Formula	Case	Functional	Remark	ETS − EIS, with the reactants adsorbed separately as the initial state [eV]
the reaction RuCp2* + O* → Ru(cyclo[CCHCHCHCH])(Cp)* + OH* on Ru(0001) precovered with 5.0 O per nm²	1.59 nm² cell	RPBE//rev-vdW-DF2	only an estimate, as no saddle converged	1.19
reaction MoO2Br2* + B* → MoO2Br* + BBr* on the Mo(110) surface	-	rev-vdW-DF2	this method missed its lab check	1.04